DFT results

Crystal	Space group	System	Functional	Remark	l = 1 component of the spin population in the atom's PAW sphere [electrons]
alpha-aluminum(III) oxide	-	Hf_Al-V_Al pair, charge -1, spin 1/2, about C1 symmetry, nucleus: O with 3 Al at 1.76 to 1.84 Å, 2.7 Å from the atom with the most spin	HSE	-	0.020
o-hafnium(IV) oxide	Pca21	Y_Hf-H_i pair, charge +1, spin 1/2, about C1 symmetry, nucleus: O with 3 Hf at 2.06 to 2.31 Å and 1 O at 2.36 Å, 2.36 Å from the atom with the most spin	HSE	the electron may be partly the host's own	0.255